Calculations on CuNbRh2 (P4/mmm) with GAM yield an electronic density of states near the Fermi level (within about 0.4 eV) of 0.346 states/eV per atom.
Calculations on AsCrSe (Pca2_1) with AM05 yield a maximum atom-resolved spin moment of 2.971 μB.
With r2SCAN+D3(BJ), we obtain for the neutral Ta(La) defect (site 2 of 2) in KLa2O6Ta (R3) (supercell of 30 atoms) (remark: doubtful: the moment doesn't fit the electron count, so bands are partly filled on this k-mesh) a net spin magnetisation per cell of 1.75 μB and a maximum atom-resolved spin moment of 0.561 μB.
With HISS, we obtain for a (010)-oriented surface of AsGa4InSb4 (Cm) (6.5 Å thick film) a conduction band minimum below the vacuum level of 4.5 eV.